When Fe$_{67}$Hf$_{13}$Si$_{20}$ metallic glass is calculated with DFT-r2SCAN (remark: a learned potential made the glass), the specific heat capacity in the harmonic approximation at 100 K is 0.196 J/g·K, the specific heat capacity in the harmonic approximation at 150 K is 0.267 J/g·K, the specific heat capacity in the harmonic approximation at 200 K is 0.305 J/g·K, the specific heat capacity in the harmonic approximation at 250 K is 0.328 J/g·K, the specific heat capacity in the harmonic approximation at room temperature is 0.341 J/g·K and the specific heat capacity in the harmonic approximation at 400 K is 0.356 J/g·K.
When amorphous Si95Al5 oxynitride with 24% N is calculated with r2SCAN+rVV10 (remark: a learned potential made the glass), the specific heat capacity in the harmonic approximation at 500 K is 0.968 J/g·K and the specific heat capacity in the harmonic approximation at 600 K is 1.04 J/g·K.
When amorphous Sb53Te22S18Se7 is calculated with r2SCAN+rVV10 (remark: a learned potential made the glass), the specific heat capacity in the harmonic approximation at 500 K is 0.237 J/g·K and the specific heat capacity in the harmonic approximation at 600 K is 0.238 J/g·K.
We ran DFT-r2SCAN on a-N$_{22}$Ni$_{60}$Si$_9$W$_9$ (remark: a learned potential made the glass) and found that its specific heat capacity in the harmonic approximation at 100 K is 0.199 J/g·K, its specific heat capacity in the harmonic approximation at 150 K is 0.271 J/g·K, its specific heat capacity in the harmonic approximation at 200 K is 0.316 J/g·K, its specific heat capacity in the harmonic approximation at 250 K is 0.347 J/g·K, its specific heat capacity in the harmonic approximation at room temperature is 0.367 J/g·K and its specific heat capacity in the harmonic approximation at 400 K is 0.392 J/g·K.
When amorphous Fe62B26Si12 is calculated with DFT-r2SCAN (remark: a learned potential made the glass), the specific heat capacity in the harmonic approximation at 500 K is 0.566 J/g·K and the specific heat capacity in the harmonic approximation at 600 K is 0.579 J/g·K.
When amorphous Al77Si23 oxynitride with 50% N is calculated with r2SCAN+rVV10 (remark: a learned potential made the glass), the specific heat capacity in the harmonic approximation at 100 K is 0.194 J/g·K, the specific heat capacity in the harmonic approximation at 150 K is 0.362 J/g·K, the specific heat capacity in the harmonic approximation at 200 K is 0.517 J/g·K, the specific heat capacity in the harmonic approximation at 250 K is 0.648 J/g·K, the specific heat capacity in the harmonic approximation at room temperature is 0.754 J/g·K and the specific heat capacity in the harmonic approximation at 400 K is 0.904 J/g·K.
When B$_{12}$Co$_{15}$Fe$_{73}$ metallic glass is calculated with DFT-r2SCAN (remark: a learned potential made the glass; some cells are partly ordered), the specific heat capacity in the harmonic approximation at 500 K is 0.468 J/g·K and the specific heat capacity in the harmonic approximation at 600 K is 0.475 J/g·K.
We ran r2SCAN+rVV10 on amorphous Si80Al20 oxynitride with 48% N (remark: a learned potential made the glass) and found that its specific heat capacity in the harmonic approximation at 100 K is 0.201 J/g·K, its specific heat capacity in the harmonic approximation at 150 K is 0.357 J/g·K, its specific heat capacity in the harmonic approximation at 200 K is 0.497 J/g·K, its specific heat capacity in the harmonic approximation at 250 K is 0.617 J/g·K, its specific heat capacity in the harmonic approximation at room temperature is 0.719 J/g·K and its specific heat capacity in the harmonic approximation at 400 K is 0.870 J/g·K.
We ran r2SCAN+rVV10 on SnInGaOx glass (Sn:In:Ga = 72:23:5) (remark: a learned potential made the glass) and found that its specific heat capacity in the harmonic approximation at 500 K is 0.440 J/g·K and its specific heat capacity in the harmonic approximation at 600 K is 0.454 J/g·K.
We ran DFT-r2SCAN on Mo$_6$Ni$_{22}$Zr$_{72}$ metallic glass (remark: a learned potential made the glass) and found that its specific heat capacity in the harmonic approximation at 100 K is 0.214 J/g·K, its specific heat capacity in the harmonic approximation at 150 K is 0.254 J/g·K, its specific heat capacity in the harmonic approximation at 200 K is 0.271 J/g·K, its specific heat capacity in the harmonic approximation at 250 K is 0.279 J/g·K, its specific heat capacity in the harmonic approximation at room temperature is 0.284 J/g·K and its specific heat capacity in the harmonic approximation at 400 K is 0.289 J/g·K.
When amorphous Zr21Si10Te69 oxide is calculated with r2SCAN+rVV10 (remark: a learned potential made the glass), the specific heat capacity in the harmonic approximation at 500 K is 0.468 J/g·K and the specific heat capacity in the harmonic approximation at 600 K is 0.484 J/g·K.
We ran r2SCAN+rVV10 on a-Si–H (92 at.% Si and 8 at.% H, mass density 2.207 g cm⁻³) (remark: a learned potential made the glass) and found that its specific heat capacity in the harmonic approximation at 500 K is 0.861 J/g·K and its specific heat capacity in the harmonic approximation at 600 K is 0.885 J/g·K.
We ran r2SCAN+rVV10 on a-HfZrO$_x$N$_y$ (Hf:Zr = 91:9, O:N = 54:46) (remark: a learned potential made the glass) and found that its specific heat capacity in the harmonic approximation at 500 K is 0.299 J/g·K and its specific heat capacity in the harmonic approximation at 600 K is 0.309 J/g·K.
We ran r2SCAN+rVV10 on a-Ta$_{0.6}$Nb$_{0.23}$La$_{0.17}$O$_{2.33}$ (remark: a learned potential made the glass) and found that its specific heat capacity in the harmonic approximation at 100 K is 0.147 J/g·K, its specific heat capacity in the harmonic approximation at 150 K is 0.212 J/g·K, its specific heat capacity in the harmonic approximation at 200 K is 0.262 J/g·K, its specific heat capacity in the harmonic approximation at 250 K is 0.299 J/g·K, its specific heat capacity in the harmonic approximation at room temperature is 0.327 J/g·K and its specific heat capacity in the harmonic approximation at 400 K is 0.364 J/g·K.
We ran r2SCAN+rVV10 on amorphous In78Ga17Sn5 oxide (remark: a learned potential made the glass) and found that its specific heat capacity in the harmonic approximation at 100 K is 0.168 J/g·K, its specific heat capacity in the harmonic approximation at 150 K is 0.245 J/g·K, its specific heat capacity in the harmonic approximation at 200 K is 0.303 J/g·K, its specific heat capacity in the harmonic approximation at 250 K is 0.346 J/g·K, its specific heat capacity in the harmonic approximation at room temperature is 0.376 J/g·K and its specific heat capacity in the harmonic approximation at 400 K is 0.414 J/g·K.
We ran r2SCAN+rVV10 on a-As$_{17}$Ge$_{14}$Se$_{57}$Te$_{12}$ (remark: a learned potential made the glass) and found that its specific heat capacity in the harmonic approximation at 100 K is 0.210 J/g·K, its specific heat capacity in the harmonic approximation at 150 K is 0.249 J/g·K, its specific heat capacity in the harmonic approximation at 200 K is 0.269 J/g·K, its specific heat capacity in the harmonic approximation at 250 K is 0.279 J/g·K, its specific heat capacity in the harmonic approximation at room temperature is 0.285 J/g·K and its specific heat capacity in the harmonic approximation at 400 K is 0.291 J/g·K.